First-principles data

| formula | space group | method | average volume per atom [Å³/atom] |
|---|---|---|---|
| ZnSbCl7 | P21/c | r²SCAN+rVV10 | 26.4 |